initially bare Al(111), after adsorbing 1.2 O per nm², reaction O(g) → O(surface), 0.83 nm² cell by rev-vdW-DF2//r²SCAN+rVV10 (remark: r2SCAN+rVV10 missed its lab check) => mean ΔE_rxn from zero up to this coverage -7.47 eV
rearranged form of amorphous Si3N4 with NH2 and NH, after replacing 2.6 NH2 per nm² by F, reaction NH2(surface) + 1/2 F2(g) → F(surface) + 1/2 N2(g) + H2(g), 1.16 nm² cell by HSE06//r²SCAN+rVV10 (remark: not checked against measurements; its edge-sharing tetrahedra may be unusually reactive; one patch of a glass that a learned potential made) => mean ΔE_rxn from zero up to this coverage -2.80 eV
GaN(0001) (initially 0.75 ML OH + 0.25 ML H₂O filling the Ga top sites) with 1.0 F atoms per nm² in place of OH, reaction OH(surface) + 1/2 F2(g) → F(surface) + 1/2 O2(g) + 1/2 H2(g), 1.05 nm² supercell by r²SCAN+rVV10 (remark: not checked against measurements; the polar slab has an unscreened field; the starting surface has a lower form) => mean ΔE_rxn from zero up to this coverage -0.70 eV
initially bare Mo(100), after adsorbing 30.3 F per nm², reaction HF(g) → F(surface) + 1/2 H2(g), 0.79 nm² cell by RPBE//r²SCAN+rVV10 (remark: r2SCAN+rVV10 missed its lab check; a rebuilt layer, which a real surface needn't reach; its electronic state is in doubt; r2SCAN+rVV10's magnetism here may be an artefact) => mean ΔE_rxn from zero up to this coverage -0.50 eV
Ge(100) slab with F surface coverage of 15.6 atoms per square nanometre, built from the bare p(2×2) surface with buckled dimers, reaction HF(g) → F(surface) + 1/2 H2(g), 1.28 nm² supercell by r²SCAN+rVV10 (remark: this method missed its lab check on metals; a rebuilt layer, which a real surface needn't reach) => mean ΔE_rxn from zero up to this coverage -0.72 eV
rearranged form of bare monoclinic HfO2(001), after replacing 8.5 O per nm² by 2 F each, reaction O(surface) + F2(g) → 2 F(surface) + 1/2 O2(g), 1.05 nm² cell by rev-vdW-DF2//r²SCAN+rVV10 (remark: not checked against measurements; a rebuilt layer, which a real surface needn't reach) => mean ΔE_rxn from zero up to this coverage -4.87 eV
O/Cu(111) with 4.6 O atoms nm⁻² adsorbed on the originally clean surface, reaction O(g) → O(surface), 0.66 nm² supercell by rev-vdW-DF2//r²SCAN+rVV10 (remark: r2SCAN+rVV10 missed its lab check) => mean ΔE_rxn from zero up to this coverage -4.74 eV
rearranged form of bare β-Ga2O3(010), after replacing 7.3 O per nm² by 2 Cl each, reaction O(surface) + 2 HCl(g) → 2 Cl(surface) + H2O(g), 1.37 nm² cell by r²SCAN+rVV10 (remark: not checked against measurements; a rebuilt layer, which a real surface needn't reach) => mean ΔE_rxn from zero up to this coverage -1.54 eV, coverage-averaged reaction energy, 5.1 nm⁻² → this coverage -0.57 eV
initially clean Si(111)-(2×2) adatom–rest-atom surface after adsorption of 15.6 H atoms per nm², reaction 1/2 H2(g) → H(surface), 1.53 nm² supercell by RPBE//r²SCAN+rVV10 (remark: r2SCAN+rVV10 missed its lab check on metals; a rebuilt layer, which a real surface needn't reach) => mean ΔE_rxn from zero up to this coverage -0.37 eV, coverage-averaged reaction energy, 11.7 nm⁻² → this coverage 0.22 eV
fluorinated α-Al₂O₃(0001) (15.3 bridging F nm⁻²) after exchange of 2.9 O nm⁻² for 2 F apiece, reaction O(surface) + F2(g) → 2 F(surface) + 1/2 O2(g), 1.37 nm² supercell by HSE06//r²SCAN+rVV10 (remark: not checked against measurements; a rebuilt layer, which a real surface needn't reach) => mean ΔE_rxn from zero up to this coverage -3.63 eV
AlN(10-10), with one NH2 on each top Al and one H on each top N, after replacing 1.1 NH2 per nm² by F, reaction NH2(surface) + HF(g) → F(surface) + NH3(g), 0.93 nm² cell by r²SCAN+rVV10 (remark: not checked against measurements) => mean ΔE_rxn from zero up to this coverage -1.45 eV
O/W(110) with 10.6 O atoms nm⁻² adsorbed on the originally clean surface, reaction H2O(g) → O(surface) + H2(g), 0.85 nm² supercell by rev-vdW-DF2//r²SCAN+rVV10 (remark: r2SCAN+rVV10 missed its lab check) => mean ΔE_rxn from zero up to this coverage -1.79 eV
initially bare NiAl(110), after adsorbing 1.1 S per nm², reaction 1/2 S2(g) → S(surface), 0.92 nm² cell by r²SCAN+rVV10 (remark: this method missed its lab check) => mean ΔE_rxn from zero up to this coverage -2.67 eV
Si₀.₅Ge₀.₅(100)-(2×1) with one Cl per dimer atom, after substituting F for 1.6 Cl per nm², reaction Cl(surface) + 1/2 F2(g) → F(surface) + 1/2 Cl2(g), 1.23 nm² supercell by RPBE//r²SCAN+rVV10 (remark: r2SCAN+rVV10 missed its lab check on metals; one random arrangement of the alloy) => mean ΔE_rxn from zero up to this coverage -2.04 eV
I/Ir(111) with 7.9 I atoms nm⁻² adsorbed on the originally clean surface, reaction HI(g) → I(surface) + 1/2 H2(g), 0.76 nm² supercell by r²SCAN+rVV10 (remark: this method missed its lab check) => mean ΔE_rxn from zero up to this coverage -1.45 eV
initially bare TiN(100), after adsorbing 16.8 F per nm², reaction HF(g) → F(surface) + 1/2 H2(g), 0.71 nm² cell by RPBE//r²SCAN+rVV10 (remark: not checked against measurements; a rebuilt layer, which a real surface needn't reach; the slab may be too thin) => mean ΔE_rxn from zero up to this coverage -0.88 eV
pristine rutile TiO₂(110) after substitution of 2 Cl for each of 3.5 O/nm², reaction O(surface) + 2 HCl(g) → 2 Cl(surface) + H2O(g), 1.15 nm² supercell by HSE06//r²SCAN+rVV10 (remark: not checked against measurements; sensitive to the slab's thickness) => mean ΔE_rxn from zero up to this coverage -0.57 eV, coverage-averaged reaction energy, 2.6 nm⁻² → this coverage -0.07 eV
monolayer MoS2, after adsorbing 8.6 H per nm², reaction H(g) → H(surface), 1.40 nm² cell by r²SCAN+rVV10 (remark: not checked against measurements; a rebuilt layer, which a real surface needn't reach) => mean ΔE_rxn from zero up to this coverage -1.44 eV
hydroxylated low-quartz SiO₂(0001) with 9.7 × 10^14 cm⁻² geminal silanols, after adsorbing 4.2 × 10^14 cm⁻² HCl, reaction HCl(g) → HCl(surface, split or whole), 1.44 nm² supercell by rev-vdW-DF2//r²SCAN+rVV10 (remark: not checked against measurements) => mean ΔE_rxn from zero up to this coverage -0.33 eV, coverage-averaged reaction energy, 2.8 nm⁻² → this coverage -0.39 eV